{"formula": "Mo3TaTi2", "sg": "P3m1", "case": "(11-20)-oriented surface, t_film = 9.1 Å", "xc": "r²SCAN", "specific surface energy [J/m2]": 2.50}
{"formula": "Zn3Ag4", "sg": "I4/mmm", "case": "(100)-oriented surface, t_film = 7.6 Å", "xc": "GGA-PBEsol", "nearest-neighbor distance averaged over all atoms [Å]": 2.631, "film thickness measured between the outermost atomic centers [Å]": 6.247, "minimum interatomic distance [Å]": 2.536}
{"formula": "UBaSi2O8", "sg": "Cmcm", "case": "neutral O monovacancy (site 3 of 5), 24-atom supercell", "xc": "GGA-PBEsol", "mean outward relaxation of the nearest neighbours around the defect [Å]": 0.325, "maximum host-atom displacement [Å]": 0.555}
{"formula": "CdAgCsTe2", "sg": "I-4m2", "xc": "N12-SX", "computed VBM–CBM gap [eV]": 1.77}